{"formula": "WMn5Al6Si6", "sg": "P4mm", "xc": "r²SCAN", "modulus of elasticity in shear [GPa]": 149, "modulus of elasticity [GPa]": 353}